DFT results

formula	symmetry	case	theory	remark	result
LiRh3	Imm2	-	r2SCAN + spin-orbit coupling	not checked against measurements	product ρλ of resistivity and mean free path (constant mean free path, along a) 4.68 ×10⁻¹⁶ Ω m²; product ρλ of resistivity and mean free path (constant mean free path, along b) 10.3 ×10⁻¹⁶ Ω m²; product ρλ of resistivity and mean free path (constant mean free path, along c) 7.09 ×10⁻¹⁶ Ω m²; product ρλ of resistivity and mean free path (constant mean free path, averaged over directions) 6.64 ×10⁻¹⁶ Ω m²
bare GaSb(110) surface	-	neutral Bi atom on Sb's site, A = 1.58 nm² per surface cell	RPBE//r2SCAN+rVV10	r2SCAN+rVV10 missed its lab check	segregation energy from the sixth atomic layer to the top atomic layer (negative if favourable) -0.31 eV; segregation energy from the sixth atomic layer to the second atomic layer (negative if favourable) -0.04 eV; segregation energy from the sixth atomic layer to the third atomic layer (negative if favourable) -0.05 eV; segregation energy from the sixth atomic layer to the fourth atomic layer (negative if favourable) -0.01 eV
bilayer of a-SiO$_{2}$ on top of a-InGaZnO$_{4}$	-	In atom (bonded to 4 O at 2.00 to 2.47 Å and 1 N at 2.15 Å; bonded to the added N; 0.1 Å into the amorphous SiO2 from the interface) at an O vacancy with added N (charge 0; spin moment 1 μB; 1.3 Å into the amorphous InGaZnO4 from the interface) in a stack	HSE06 ΔSCF	atoms' shifts narrowly missed their lab check; one small model of the interface; the mean of any spin-split line; includes this model's interface dipole	core-level In 3d binding-energy shift (relative to the mean line inside the amorphous InGaZnO4 without the defect) -0.02 eV
SiO$_{2}$(101) (α-cristobalite) with a surface hydroxyl density of 4.9 nm⁻² in the form of single silanols	-	etch step (*NH)(*O)2SiF + HF(g) + NH3(g) → (*O)2SiF2···*NH2 + NH3(g) (HF adding across the Si-N back bond, with NH3 as the proton's relay; NH in place of one of the site's O neighbours), surface area of 1.63 nm² per cell	r2SCAN+rVV10	this method missed its lab check on barriers; a higher saddle may lie on the way; the saddle covers only a later part of the step; the saddle covers only part of the step	reverse barrier (from an intermediate) 0.18 eV
Al(dmap)(CH3)2 adsorbed on Al-terminated NiAl(100)	-	dmap: 1-dimethylamino-2-propoxide	detailed balance with unit sticking on optB88-vdW//rev-vdW-DF2	the same calculation in rev-vdW-DF2 missed its lab check on binding energies; some starts fell apart, so it may be short-lived	log10 of the desorption rate constant in s⁻¹ (200 °C) -4.6; log10 of the desorption rate constant in s⁻¹ (300 °C) -0.4; log10 of the desorption rate constant in s⁻¹ (400 °C) 2.5
clean In$_{0.5}$Ga$_{0.5}$As(110) surface	-	etch step *AsH + HF(g) → F (on 1 In) + *AsH-H (HF splitting its H-F bond; once the site has reacted with 1 HF), simulation cell of 1.46 nm²	r2SCAN+rVV10	its k-points omit Γ, so the gap may be too wide; the alloy is an ordered stand-in	highest occupied level of the slab (before the step, relative to vacuum) -5.63 eV; lowest unoccupied level of the slab (before the step, relative to vacuum) -3.97 eV
bare AlN(10-10)	-	ordered monolayer of the phosphonic acid C11H25O4P (R-PO(OH)2 → RPO3H* + H*, R = 11-hydroxyundecyl, H* on a surface anion), 2.59 molecules per nm², 2 per cell	BEEF-vdW on rev-vdW-DF2 geometries	this kind of calculation missed its lab check; such changes were mostly too negative; protons moved, so the layer isn't quite the equation's product	change in work function on coating (the step in the vacuum level, with no band bending) 0.81 eV
Si$_{2}$Cl$_{6}$* → SiCl$_{2}$SiCl$_{3}$* + Cl* over Si-terminated CoSi$_{2}$(111) in the presence of 3.4 acetylacetonate (acac) per nm²	-	1.49 nm² cell, acac: acetylacetonate	harmonic transition-state theory on rev-vdW-DF2	this method missed its lab check on clean surfaces' barriers; the layer has a lower arrangement that the search missed; counts from the reactant's rearranged layer; the top may be too high, as its layer is in a higher form than the reactant's; the barrier may be too low, as DFT didn't follow the whole path; may be too fast, as any rise to the separated fragments isn't counted	log10 of the reaction probability per collision from the gas (300 °C, if the layer doesn't block it) -8.8